First-principles data

r2SCAN gives a Ti2ZrMoC4(11-20) slab (space group R3m) (6.2 Å film) a mean distance to the closest neighbouring atom of 2.041 Å, a distance between the top and bottom atomic planes of the slab of 4.819 Å and a closest atom–atom distance of 1.970 Å.

r2SCAN predicts that the (100) surface of In2GaTe2Se (space group Imm2) (6.3 Å film) has a mean distance to the closest neighbouring atom of 2.830 Å, a distance between the top and bottom atomic planes of the slab of 5.111 Å and a closest atom–atom distance of 2.464 Å.

PBEsol gives a VPd2NiGe2(0 0 1) slab (space group P2_1/m) (14.4 Å film) a mean distance to the closest neighbouring atom of 2.446 Å, a distance between the top and bottom atomic planes of the slab of 13.75 Å and a closest atom–atom distance of 2.352 Å.

r2SCAN gives a MgNiIn(1 0 0) slab (space group Pnma) (17.0 Å film) a mean distance to the closest neighbouring atom of 2.550 Å, a distance between the top and bottom atomic planes of the slab of 15.26 Å and a closest atom–atom distance of 2.466 Å.

r2SCAN predicts that a ScHfIrPd(1 1 0) slab (space group F-43m) (4.6 Å film) has a mean distance to the closest neighbouring atom of 2.627 Å, a distance between the top and bottom atomic planes of the slab of 2.537 Å and a closest atom–atom distance of 2.586 Å.

HSE06 gives a Cd2ZnSeTe2(1 0 0) slab (space group I-4m2) (11.0 Å film) a mean distance to the closest neighbouring atom of 2.639 Å, a distance between the top and bottom atomic planes of the slab of 9.453 Å and a closest atom–atom distance of 2.593 Å.

r²SCAN+D3(BJ) predicts that a 2D form of HfPtSe3Te (space group Cm) (2 layers) has a mean distance to the closest neighbouring atom of 2.569 Å, a z_max − z_min of the atomic positions of 9.763 Å and an average interlayer spacing of 6.317 Å.

PBEsol gives a Sn2SSe2Te(1 1 0) slab (space group Imm2) (5.4 Å film) a mean distance to the closest neighbouring atom of 2.620 Å, a distance between the top and bottom atomic planes of the slab of 3.332 Å and a closest atom–atom distance of 2.490 Å.

r2SCAN gives a Ca2Cu2Sn(0 1 0) slab (space group C2/c) (8.4 Å film) a mean distance to the closest neighbouring atom of 2.677 Å, a distance between the top and bottom atomic planes of the slab of 6.713 Å and a closest atom–atom distance of 2.389 Å.

PBEsol predicts that a slab model of the (110) surface of NbRuRhAl (about 8 Å thick, with Ti for the outermost Al) has a mean distance to the closest neighbouring atom of 2.561 Å, a z_max − z_min of the atomic positions of 6.613 Å and a first-neighbor distance from a substitutional site to the film's host atoms of 2.594 Å.

r2SCAN predicts that a BaPt2In(10-10) slab (space group P6_3/mmc) (12.0 Å film) has a mean distance to the closest neighbouring atom of 2.808 Å, a distance between the top and bottom atomic planes of the slab of 10.44 Å and a closest atom–atom distance of 2.635 Å.

r2SCAN predicts that a half-Heusler MnRhSb(1 1 0) slab (6.4 Å film) has a mean distance to the closest neighbouring atom of 2.580 Å, a distance between the top and bottom atomic planes of the slab of 4.401 Å and a closest atom–atom distance of 2.522 Å.

r2SCAN gives an AgCuSb(1 0 0) slab (space group I4/mmm) (6.3 Å film) a mean distance to the closest neighbouring atom of 2.616 Å, a distance between the top and bottom atomic planes of the slab of 4.464 Å and a closest atom–atom distance of 2.567 Å.

r2SCAN gives the (101) surface of IrNi5Zn4 (space group P4/mmm) (10.4 Å film) a mean distance to the closest neighbouring atom of 2.437 Å, a distance between the top and bottom atomic planes of the slab of 9.759 Å and a closest atom–atom distance of 2.311 Å.

HSE06 predicts that a BaCuAs(0 0 1) slab (space group P2_13) (6.6 Å film) has a mean distance to the closest neighbouring atom of 2.591 Å, a distance between the top and bottom atomic planes of the slab of 5.174 Å and a closest atom–atom distance of 2.286 Å.

r2SCAN predicts that a CaPtAs(1 1 0) slab (space group Pmc2_1) (7.8 Å film) has a mean distance to the closest neighbouring atom of 2.550 Å, a distance between the top and bottom atomic planes of the slab of 6.428 Å and a closest atom–atom distance of 2.347 Å.